Compound  System  Functional  Remark  Nuclear quadrupole interaction constant C_Q(¹¹⁵In) [MHz]
low-density non-crystalline InGaZnO₄ (mass density 5.53 g/cm³)  In atom (bonded to 5 O; 3.07 Å from the defect) at an O vacancy holding one H (charge -1; as H on metal; the missing O was bonded to 3 In and 1 Ga; nearest metals Ga at 2.0 Å, In at 2.2 Å, In at 2.3 Å, In at 2.7 Å and In at 3.0 Å)  HSE06 on r2SCAN geometries  such values missed their lab check, which had only other elements; a learned potential made the glass; metals trap two of the electrons, and in HSE06 such forms are almost never as stable as charge +1  -311